DFT results

RuO4 adsorbed on chlorinated rutile TiO2(110) with 2.6 terminal and 2.6 bridging Cl per nm², not dissociated, surface concentration 0.87E14 cm-2 | HSE06-D3//r2SCAN+rVV10 (remark: not checked against measurements; depends on the slab's thickness) | adsorption energy (negative if bound): -1.15 eV
amorphous phase of In-Ga-Zn-O with 3:2:1 cation stoichiometry, O atom (neighbours Ga at 1.92 Å (which has 5 O), In at 2.09 Å (5 O), In at 2.16 Å (6 O), In at 2.47 Å (5 O); 3.69 Å from the defect) at an O vacancy (charge +2; the missing O was bonded to 2 In and 2 Ga; nearest metals In at 2.2 Å, Ga at 2.2 Å, Ga at 2.3 Å, In at 2.4 Å and In at 3.0 Å), spectral broadening 1 eV, measured ZnO peak used as the energy calibration standard | r2SCAN with a full core hole (remark: such values missed their lab check; a learned potential made the glass; includes a lasting rearrangement of the glass) | peak energy of the O K-edge absorption (5th of 5 peaks): 546.2 eV
hydroxyl-terminated hexagonal La2O3(0001) with a surface OH density of 10.0 nm⁻², reaction O-H* + Si2Cl6 → O-Si(SiCl3)Cl2* + HCl (first ligand exchange; SiCl3 = trichlorosilyl), 1.20 nm² surface cell | ωB97M-V//r2SCAN+rVV10 (remark: r2SCAN+rVV10 missed its lab check on barriers; a higher saddle may lie on the way; a lower path may exist; the path ends above the lowest product, and the step's own rise may be far lower; the products lie above the transition state; the saddle covers only part of the step; the saddle may be that of another motion) | overall barrier (largest rise from any state to a later one, desorption included): 1.73 eV
amorphous La2Si2O7, one triplet O2 molecule | rev-vdW-DF2 on r2SCAN+rVV10 geometries (remark: not checked against measurements; a learned potential made the glass; the search can miss sites where the gas takes an electron or reacts; in some cells one of the path's saddles is unconfirmed, so the barrier may be too low, or a lower path may be missing, or the barrier is only a lower bound for its path) | barrier to permeation (highest point of the easiest path through the glass, relative to the free gas, median over 5 cells): 1.80 eV | barrier to diffusion (highest point of the easiest path through the glass, relative to the lowest site, median over 5 cells): 1.66 eV
Cl on 1L 1T-ZrS2 (one adsorbed atom) | r2SCAN+rVV10 (remark: not checked against measurements) | adsorption energy from the free atom (negative if bound): -0.895 eV
amorphous phase of In-Ga-Zn-O with 10:1:1 cation stoichiometry, O atom (bonded to 3 In; to 4 In without the defect; 3.38 Å from the defect) at an O vacancy (charge +2; the missing O was bonded to 2 In and 1 Zn; nearest metals Zn at 1.7 Å, In at 2.5 Å, In at 2.6 Å, In at 3.4 Å and In at 3.5 Å) | LAK on r2SCAN geometries (remark: such values missed their lab check; a learned potential made the glass) | quadrupole coupling C_Q of ¹⁷O: 4.91 MHz
reaction SiH3CH3* → CH3* + SiH3* on Ni-terminated δ-Ni2Si(100) (axes b < a < c) precovered with 13.4 Si per nm², surface cell area 1.05 nm² | harmonic transition-state theory on RPBE//rev-vdW-DF2 (remark: the surface itself rearranges; the reactant is unbound in this method, so this means little) | log10 of the forward rate constant in s⁻¹ (200 °C): -6.2 | log10 of the forward rate constant in s⁻¹ (300 °C): -3.1 | log10 of the forward rate constant in s⁻¹ (400 °C): -1.0
ZnS in the cubic F-43m structure with 1.56% of the S atoms replaced by I (4.0×10²⁰ cm⁻³), neutral dopants on a regular lattice, r2SCAN cell of the dopant-free crystal, SOC off | TASK on r2SCAN geometries (remark: not checked against measurements) | band velocity relative to the undoped band's (corrected for the array's band folding, at the Fermi surface): 0.99 | spectral weight kept by the unfolded band (at the Fermi surface): 87 % | share of the band on I (at the Fermi surface): 0.3 % | share of the band on the replaced atom before doping (at the Fermi surface): 0.9 %
Ga-Zn-O in the amorphous phase (Ga:Zn at. ratio 5:1), Ga atom (neighbours O at 1.83, 1.86 and 1.88 Å; H at 1.56 Å; nearest metal Ga at 3.19 Å; 1.56 Å from the defect) at an O vacancy holding one H (charge +1; as H on metal; the missing O was bonded to 3 Ga; nearest metals Ga at 1.7 Å, Ga at 2.3 Å, Ga at 2.5 Å, Ga at 2.9 Å and Ga at 3.3 Å) | HSE06 on r2SCAN geometries (remark: such values missed their lab check; a learned potential made the glass) | quadrupole coupling C_Q of ⁷¹Ga: -18.1 MHz | field-gradient asymmetry η: 0.36
h-BN, C_{B}–H_{i}, at the measured lattice, charge +1, spin 1/2, about C3v symmetry, nucleus: N with 3 B at 1.47 Å, 1.79 Å from the atom with the most spin | HSE (remark: this charge is never the stable one) | net p spin on the atom (in its PAW sphere): 0.075 electrons
V_Si near the Si2N2O/Si(001) interface, site bonded to 2 N + 2 Si, 0.9 Å into Si from interface 1 | HSE (remark: one site in one model; a nearby site is lower; a lower state of another sort isn't counted; includes a wider rearrangement of the stack; the carrier is trapped on other atoms nearby; its rebonding leaves an atom further out short of a bond; this method missed its lab check; includes rebonding) | vertical level above valence band of Si (charge +1 to +2): -0.23 eV | relaxation energy after the vertical transition (charge +1 to +2): 0.39 eV | mass-weighted displacement ΔQ between the charge states (+2/+1): 5.8 amu^½ Å
an O vacancy with added NH near the interface of amorphous SiO2 on amorphous InGaZnO4, 0.3 Å into the amorphous SiO2 from interface 1 | r²SCAN (remark: one site in one model; not checked against measurements) | binding energy (positive if bound) relative to a free NH radical (charge 0 before and after): 6.03 eV